Computed values

compound; symmetry; case; method; density of states within about 0.4 eV of the Fermi level [states/eV per atom]
IrGe2; C2/m, #12; neutral vacant Ge site (site 3 of 3), simulation box of 36 atoms; rev-vdW-DF2; 0.415
Ti4ZnInN2; P-6m2; neutral Ti interstitial, 32-atom cell; DFT-PBEsol; 0.534
SrPt2GaGe; P4/nmm, #129; -; MS-B86bl; 0.540
Pd14AuBi; P4/mmm, #123; neutral antisite Au on the Pd sublattice (site 4 of 5), simulation box of 32 atoms; hybrid DFT (HSE06); 0.885